First-principles data

Nb2W3Mo4 (P-3m1, trigonal), +1% equibiaxial strain in (0001), other strain components zero / HISS / theoretical energy gap 0.00 eV
NaLi2YAs2 (P-3m1) / r2SCAN0 / theoretical energy gap 1.74 eV
PbFCl-type zirconium oxide sulfide / HISS+SOC / theoretical energy gap 2.02 eV
CaMgLaAg (P4mm, tetragonal) / WC / theoretical energy gap 0.00 eV
Pd2AgGa2 (P-3m1) / DFT-r2SCAN / theoretical energy gap 0.00 eV
SrSnS2 (Cm, monoclinic) / vdW-DF / theoretical energy gap 0.75 eV
Sn2PtS6 (P-31m, trigonal) / DD-RSH-CAM / theoretical energy gap 2.55 eV
Al4SbN3 (P2_1, monoclinic) / DFT-PBEsol / theoretical energy gap 1.44 eV
Ta2ZnAl (Amm2, orthorhombic), +3% equibiaxial strain in (001), other strain components zero / DFT-HSE06 / theoretical energy gap 0.00 eV
RbNaCdSe2 (I-4m2, tetragonal) / DFT (LDA) / theoretical energy gap 0.94 eV
ScPd4CuGa2 (P4/mmm, tetragonal) / DFT-PBEsol / theoretical energy gap 0.00 eV
Ti3Si (Pm-3n, cubic) / OFR2 / theoretical energy gap 0.00 eV
Zr2VSe3Te3 (P3m1) / r2SCAN+SOC / theoretical energy gap 0.00 eV
MgPtPdSi (Pmmm), on the lattice of MgPtPdGe / mBEEF / theoretical energy gap 0.00 eV
L12 ZrRh3 (Pm-3m, cubic), ε_biax = +1.2% in the (111) plane / DFT-PBEsol / theoretical energy gap 0.00 eV
Hg4As5P3 (P1, triclinic) / r2SCAN+D4 / theoretical energy gap 0.85 eV